Calculated properties

1. otherwise hydrogen-covered germanium (110) surface, reaction F* + H* → HF(g) (recombinative desorption) at two top atoms that face each other across a trough (Ge-F and Sn-H), periodic surface cell, 1.36 nm²: rev-vdW-DF2//r²SCAN+rVV10 (remark: not checked against measurements) net reaction energy to the desorbed, separated products 1.31 eV, energy change of reaction up to the adsorbed products 0.88 eV, energy needed to release the adsorbed product into the gas phase 0.43 eV
2. H<sub>2</sub>O* → OH* + H* on Mo(110) already carrying 5.3 × 10¹⁴ Cl adatoms/cm², cell cross-section 1.12 nm^2: r²SCAN+rVV10//rev-vdW-DF2 (remark: not checked against measurements) ΔE<sub>r</sub> (each adsorbed species calculated separately) -1.17 eV
3. surface reaction MoCl<sub>5</sub>_ads → MoCl<sub>4</sub>_ads + Cl_ads on tetragonal MoSi<sub>2</sub>(110) terminated by both Mo and Si atoms: RPBE//rev-vdW-DF2 (remark: this method puts whole depositions too far uphill) ΔE<sub>r</sub> (each adsorbed species calculated separately) -0.53 eV
4. AlHF(ads) → AlH(ads) + F(ads) on Al-terminated D023-ZrAl<sub>3</sub>(110): r²SCAN+rVV10//rev-vdW-DF2 (remark: this method puts whole depositions too far uphill) ΔE<sub>r</sub> (each adsorbed species calculated separately) 0.06 eV